- ZnO (space group P63mc): HSE calculated band gap 2.41 eV [experiment: ZnO (phase not stated): band gap = 3.37 eV (direct, bulk, approximate)]
- AuPdSc2 (space group Fm-3m): GGA-PBEsol calculated band gap 0.00 eV
- In2Ga2Se3Te (space group Cm): TASK calculated band gap 1.56 eV
- zinc-blende ZnSe (space group F-43m), +3% uniaxial strain along [001], other dimensions held: HSE calculated band gap 2.25 eV [experiment: unstrained ZnSe (zincblende, F-43m): band gap = 2.7 eV (298 K)]